With DFT-r2SCAN, we obtain for RbAuC2 (P4/mmm, No. 123) (remark: doubtful: two programs disagree under PBEsol) a mean distance from Au to its 2 nearest neighbours of 1.976 Å.